DFT results

1. ordered Ba2In2.5Ga0.5Si (space group Imm2): r²SCAN (remark: doubtful: the cell and its end members may not have kept one structure) mixing enthalpy with respect to P-6m2 Ba2Ga3Si and P-6m2 Ba2In3Si -4.863 meV per atom
2. Ba4InGa5Si2 (space group Imm2): r²SCAN (remark: doubtful: the cell and its end members may not have kept one structure) mixing enthalpy with respect to P-6m2 Ba2Ga3Si and P-6m2 Ba2In3Si 8.457 meV per atom